1. Al2SiO5 in non-crystalline form, reaction Si-O + HCl → Si-Cl + H-O of one molecule with one Si-O bond, with the unreacted molecule near a typical 1.61 Å bond between the Si to be attacked (4 O neighbors) and the leaving O (2 Si neighbors, bond angle 144°): r2SCAN+rVV10 (remark: a learned potential made the glass; other bonds change too) distance from the attacked Si to the leaving O 1.62 Å, distance from the attacked Si to the molecule's Cl 4.05 Å, distance from the molecule's Cl to the transferred H 1.60 Å, distance from the leaving O to the transferred H 5.07 Å
2. amorphous CaMgSi2O6, reaction Si-O + NH3 → Si-NH2 + H-O of one molecule with one Si-O bond, at one 1.7 Å bond picked for a low transition state, with the attacked Si bonded to 5 O, and the leaving O to 2 Si at an angle of 126° to the bond, with the molecule beside it, before it reacts: r2SCAN+rVV10 (remark: a learned potential made the glass; other bonds change too) distance from the attacked Si to the leaving O 1.71 Å, distance from the attacked Si to the molecule's N 3.07 Å, distance from the molecule's N to the transferred H 1.01 Å, distance from the leaving O to the transferred H 3.00 Å